* Ga$_2$Al$_2$In$_2$Te$_5$Se (space group No. 8), uniaxial strain ε = +4.5% along [010]: HSE06+D3 longest distance from Ga to its first shell of neighbours 2.721 Å, mean transverse strain -1.460 %
* In$_3$GaN$_2$Sb$_2$ (space group No. 6), uniaxial strain ε = +2.4% along [001]: DFT-r2SCAN longest distance from Ga to its first shell of neighbours 1.959 Å, mean transverse strain -0.412 %